Computed values

Compound & Space group & Case & Method & E_A − E_V for Si [eV] & Ionization energy of the deepest defect level, measured from the nearer band edge [eV] \\
\hline
MgAl4As4Te & Cmc21 & Si_{As} center & r2SCAN+rVV10, against HSE06's band edges & 0.49 & 0.49 \\